Compound & Case & Method & Remark & Shortest La–As separation, defect charge +2 [Å] & off-center distance of the La dopant, charge state +2 [Å] & Shortest La–As separation, defect charge 0 [Å] & off-center distance of the La dopant, charge state 0 [Å] \\
\hline
ZB gallium monoarsenide & La substituting for Ga & DD-RSH-CAM & this charge state isn't settled & 2.86 & 1.21 & 2.76 & 1.18 \\